First-principles data

r2SCAN+rVV10 run on SiH4 adsorbed on an α-cristobalite SiO2(101) slab carrying 4.9 OCH3 per nm², coverage 0.61 per nm², intact finished: nearest nonbonded approach of adsorbate Si to surface O = 3.23 Å, maximum change in Si–H bond length upon adsorption = 0.007 Å